Computed values

| Compound | Symmetry | Case | Functional | Remark | Result |
|---|---|---|---|---|---|
| reaction Cu(Me-amd)* → Cu(CH3NC(CH3)NCH2)* + H* on Al-terminated θ-CuAl2(001) precovered with 15.7 Al per nm² | - | 1.46 nm² cell, Me-amd: N,N'-dimethylacetamidinate | harmonic transition-state theory on RPBE//rev-vdW-DF2 | the surface itself rearranges; no saddle was found on the path; may be too fast, as any rise to the separated fragments isn't counted | log10 γ at 300 °C, γ = reaction probability per gas-surface collision 0.0 |
| clean Mo(110) | - | C atom (bonded to H and 2 C, and to Mo of the surface; one of 2 alike) of intact adsorbed CpH, adsorption density 0.89 nm⁻² | RPBE ΔSCF on r²SCAN+rVV10 geometries | not checked against measurements | core-level C 1s binding-energy shift (relative to C bonded to H and 2 C in gaseous CpH, C-C 1.35 to 1.46 Å, after adding the adsorbate-free surface's work function) -1.37 eV |
| amorphous In-Ga-Zn oxide (In:Ga:Zn = 4:1:1) | - | O atom (bonded to 2 In and 1 Ga; 2.66 Å from the defect) at interstitial H (charge -1; as H on metal; nearest metals Zn at 1.6 Å, In at 2.4 Å, Ga at 2.9 Å, In at 3.0 Å and In at 3.0 Å) | DFT (r2SCAN) | such values missed their lab check; a learned potential made the glass; usually not the lowest form at this charge; the sign means little, as η is near 1 | C_Q(¹⁷O) 4.16 MHz; EFG asymmetry parameter η 0.97 |
| the reactant complex of the gas-phase ligand exchange NbH3Cp2 + AlCl3 → NbH3CpCl + AlCpCl2 | - | singlet | ωB97X-D3(BJ) | - | Nb–C separation for the bond that undergoes scission in the reaction 2.36 Å; Nb-C MBO (bond broken on reaction) 2.26; Al–Cl separation for the bond that undergoes scission in the reaction 2.13 Å; Al-Cl MBO (bond broken on reaction) 1.06; Nb–Cl distance (bond formed in the reaction) 3.87 Å; MBO(Nb–Cl) for the bond formed during the reaction 0.03 |
| amorphous In-Zn oxide (In:Zn = 1:3) | - | In atom (bonded to 5 O; 2.85 Å from the defect) at interstitial H (charge +1; as a hydroxyl; nearest metals Zn at 2.4 Å, Zn at 2.5 Å, In at 2.6 Å, In at 2.9 Å and Zn at 2.9 Å) | DFT (r2SCAN) | such values missed their lab check, which had only other elements; a learned potential made the glass; includes a lasting rearrangement of the glass | QCC C_Q for In-115 248 MHz; EFG asymmetry parameter η 0.63 |
| gaseous BHEt | - | name: ethylhydridoboron | binary-encounter-Bethe (BEB) theory on G0W0 levels//ωB97X-D3(BJ) | not checked against measurements | total ionization cross section at an incident electron energy of 10 eV 0.265 Å²; total ionization cross section at an incident electron energy of 12 eV 0.518 Å²; total ionization cross section at an incident electron energy of 15 eV 1.33 Å²; total ionization cross section at an incident electron energy of 20 eV 3.35 Å²; total ionization cross section at an incident electron energy of 30 eV 6.21 Å²; total ionization cross section at an incident electron energy of 50 eV 8.35 Å² |
| ScAl | No. 221 | Na dissolved, chemical potentials bounded by the elemental phases or spontaneous vacancy formation, competing compounds not considered | DFT (r2SCAN) | this method missed its lab check; this route is in doubt | equilibrium activation energy for diffusion by the Sc vacancy mechanism, relative to its most stable site (Sc-rich limit) 3.62 eV; equilibrium activation energy Q for diffusion via Al vacancies in the Sc-rich limit, measured from its lowest-energy site 3.38 eV; equilibrium activation energy Q for diffusion via Sc vacancies in the Al-rich limit, measured from its lowest-energy site 1.97 eV; equilibrium activation energy for diffusion by the Al vacancy mechanism, relative to its most stable site (Al-rich limit) 5.67 eV |
| aqueous [WOF4(H2O)]⁻ | - | octahedral, doublet | B3LYP-D4/C-PCM with 12 explicit outer waters | - | mean W–F bond distance 1.982 Å; W–oxo bond length (avg.) 1.715 Å; average W–O<sub>w</sub> bond distance 2.224 Å; total number of HBs donated to the outer solvating waters 2; H-bond count with outer waters (solute as acceptor) 5 |
| clean silicon (111) surface with a 2×2 array of adatoms | - | reaction InCl3(g) → InCl2* + Cl* (dissociative adsorption; InCl2 goes to the Si rest atom and Cl to the Si adatom) at an adatom and the nearest rest atom (bare Si and bare Si), A = 1.54 nm² per surface cell | r²SCAN+rVV10 | - | ΔE<sub>ZPE</sub> of the product state, referenced to the separated reactants 0.05 eV |
| RuAl | Pm-3m | Zr on Al's site | DFT (r2SCAN) | not checked against measurements | solution energy of Zr relative to bulk Zr and bulk Al -0.01 eV |
| B3 aluminium phosphide | - | Cr substituting for Al (Cr<sub>Al</sub>), 1 × 10^20 defects per cm^3, each with charge +1 and 2 unpaired electrons, no phonon scattering by free carriers | HSE06 (partly with r²SCAN force constants) + T-matrix and Boltzmann transport | the same calculation in r2SCAN missed its lab check on dopants that give free carriers; the defect's scattering is probably a little low; leaves out scattering by the defect's spin or reorientation | avg. phonon-defect relaxation rate 1/τ<sub>def</sub> (f = 1 THz) 0.094 ns⁻¹; avg. phonon-defect relaxation rate 1/τ<sub>def</sub> (f = 1.5 THz) 0.52 ns⁻¹; avg. phonon-defect relaxation rate 1/τ<sub>def</sub> (f = 2 THz) 1.9 ns⁻¹; avg. phonon-defect relaxation rate 1/τ<sub>def</sub> (f = 3 THz) 33 ns⁻¹; avg. phonon-defect relaxation rate 1/τ<sub>def</sub> (f = 4 THz) 82 ns⁻¹; avg. phonon-defect relaxation rate 1/τ<sub>def</sub> (f = 6 THz) 64 ns⁻¹ |
| reaction Ni(CH3CH(CH2)CH3)Cl* + H* → NiCl* + CH3CH(CH3)CH3* on Al-terminated Ni2Al3(10-11) | - | - | optB88-vdW//rev-vdW-DF2 | this method puts whole depositions too far uphill | ΔE<sub>r</sub> (each adsorbed species calculated separately) 0.06 eV |
| amorphous In-Ga-Zn oxide (In:Ga:Zn = 3:2:1) | - | O atom (bonded to 1 In and 2 Ga; 3.49 Å from the defect) at an O vacancy holding one H (charge +1; as H on metal; the missing O was bonded to 1 In, 1 Ga and 1 Zn; nearest metals Ga at 1.8 Å, In at 2.1 Å, Zn at 2.3 Å, Ga at 3.1 Å and In at 3.7 Å) | LAK on r²SCAN geometries | such values missed their lab check; a learned potential made the glass | C_Q(¹⁷O) 3.33 MHz |
| copper | No. 225 | (100) cleavage with Ru replacing Cu atoms at the fracture plane, Γ_Ru = 3.92 nm⁻² (1 per 4 primitive 2D cells), cell charge q = 0, cut between atomic planes spaced by 1.79 Å, post-cleavage state with Ru on the geometry-optimized surface | DFT (r2SCAN) | - | electron work function (of the face with Ru) 4.73 eV |
| free-standing (0001) La<sub>2</sub>O<sub>3</sub> slab (hexagonal, P-3m1) comprising 6 cation layers | - | clean 2×2 slab cell, 1 Sc replacing La per 53 Å² cell, dopants in the surface cation layer, indices w.r.t. the 3.9 × 3.9 × 6.1 Å cell | r²SCAN+rVV10 | not checked against measurements; includes a lasting rearrangement of the host; the k-mesh can miss a band edge | IE (dopant-side face) 4.12 eV; ionisation energy of the far face 5.74 eV; dopant-side electron affinity 1.69 eV; electron affinity (EA) at the face farther from the dopants 3.31 eV; calculated E<sub>g</sub> (counting any surface states) 2.43 eV |
| Ta-O bond breaking by H<sub>2</sub>O<sub>2</sub>(aq), without O-O scission, in Ta<sub>2</sub>O<sub>5</sub> modeled as a TaO(OH)<sub>2</sub>-OTaO(OH)<sub>2</sub> cluster | - | 3 extra explicit H2O, [etchant] = 1 M, incoming ligand coordinates to the metal first | PBE0-D3(BJ)/SMD//B3LYP-D4 | this method missed its lab check; the change with temperature is unreliable; the metal has fewer neighbors than in many solids, so may react far more easily than its film; the metal may hold too few waters; ωB97M-V's barriers on metals are below measured ones; forms with a further bridge, which can be much lower, were left out | log10 of the Eyring rate constant per bond (s⁻¹) at 80 °C and 1 M etchant 2.5 |
| stibnite antimony(III) sulfide | - | Cl substituting for S (Cl<sub>S</sub>), Wyckoff position 4c, coordinated by 3 Sb at an average distance of 2.75 Å | r²SCAN+rVV10 | - | nearest-neighbor Cl-Sb distance (charge state +1) 2.75 Å; off-center distance of the Cl dopant, charge state +1 0.05 Å; nearest-neighbor Cl-Sb distance (charge state -1) 2.52 Å; off-center distance of the Cl dopant, charge state -1 0.13 Å |
| aminated (001)-oriented monoclinic HfO<sub>2</sub> with surface densities of 3.8 nm⁻² for bridging NH<sub>2</sub> and 3.8 nm⁻² for bridging OH | - | surface O atom (bonded to H and 2 Hf; donating an H bond to O; 0.4 Å below the adsorbate-free surface's top heavy atom) beside reacted ClF3 (split into ClF (with no bond to the surface) and 2 × F (on Hf)), adsorption density 0.95 nm⁻² | r²SCAN+rVV10 | the surface is metastable, as it has a lower form; other products may be lower | d(O–H) 0.97 Å; O-Hf bond length (min) 2.12 Å; longest O-Hf bond distance 2.14 Å; H···A contact length of the donated hydrogen bond (A = O) 1.78 Å |
| Rh(CH<sub>3</sub>)F<sub>5</sub>···Ga(CH<sub>3</sub>)<sub>2</sub>F product complex formed by gas-phase ligand exchange between RhF<sub>6</sub> and Ga(CH<sub>3</sub>)<sub>3</sub> | - | spin-3/2 state | ωB97M-V//ωB97X-D3(BJ) | not checked against measurements | relative enthalpy at 298 K (vs. separated reactants) -528.6 kJ mol⁻¹ |
| reaction Pt(MeCp)(CH3)2* → Pt(MeCp)(CH3)* + CH3* on Si-terminated PtSi(011) (axes b < a < c) | - | - | rev-vdW-DF2 | this method missed its lab check | activation energy from the adsorbed reactant 0.56 eV |
| a free-standing (011) film of 8 cation layers cut from polar orthorhombic (Pca21) Hf0.5Zr0.5O2 | - | polar axis c, Hf and Zr in alternate planes, with 1 × (O added as a peroxide) on each face per 37 Å² cell, faces named by its polarization as cut | one-shot HSE06 on r²SCAN+rVV10 orbitals and geometries | not checked against measurements; the film left that phase as it relaxed, and what it became depends on the search; the k-mesh can miss a band edge | ionization potential of the positively poled surface 7.32 eV; ionization energy of the negative polar surface 7.32 eV; electron affinity (positive polarization face) 1.76 eV; electron affinity (EA) on the face with negative polarisation charge 1.75 eV; calculated E<sub>g</sub> (counting any surface states) 5.57 eV |
| zinc-blende GaP | F-43m | Rh on Ga's site, net spin 1 μB at charge +1 and 0 μB at charge 0 | DFT (r2SCAN) | the spin is unsure | mass-weighted structural difference ΔQ = (Σ m<sub>i</sub> ΔR_i²)^½ between charge states +1 and 0 3.85 amu^½ Å; peak atomic displacement for the +1/0 charge-state pair 0.20 Å |
| BN | F-43m | interstitial H next to interstitial H, charge +1, spin 1/2, about C3v symmetry, nucleus: H with 1 B at 1.31 Å, part of the defect and with the most spin | r²SCAN on HSE06 geometries | this charge is never the stable one | isotropic hyperfine constant a of the ¹H nucleus 861 MHz; ¹H dipolar hyperfine coupling T (A∥ = a<sub>iso</sub> + 2T) 29.0 MHz; Voronoi spin population of the atom 0.323 electrons |
| GaN(0001), with OH on three in four of the top Ga atoms and H2O on the rest, after adsorbing 3.8 HF per nm² | - | 1.05 nm² cell | r²SCAN+rVV10 | a rebuilt layer, which a real surface needn't reach; the polar slab has an unscreened field; the starting surface has a lower form | average Bader charge on surface Ga atoms with 1 added F, after surface modification 1.84 e; initial mean bond distance to back-bonded N neighbours, intact bonds, for surface Ga that takes up 1 added F 1.951 Å; post-modification average Ga–N back-bond distance (unbroken bonds) at surface Ga sites with 1 added F 1.948 Å |